Calculated properties

Crystal; System; Functional; Remark; Segregation energy from the film's middle (negative if favorable) [eV per Nb]
freestanding (001)-oriented HfO2 thin film 6 cation layers thick, cut from the ferroelectric orthorhombic Pca2_1 phase; polar axis c, 1×2 cell, with 2 × (OH⁻ added on the positive face and H⁺ added on the negative face), doped with 1 Nb for Hf and 1 N for O per 52 Å² cell, dopants in the outermost cation layer at the polarization's positive face; r2SCAN on r2SCAN+rVV10 geometries; "the same calculation in r2SCAN+rVV10 missed its lab check; includes a lasting rearrangement of the host"; -1.262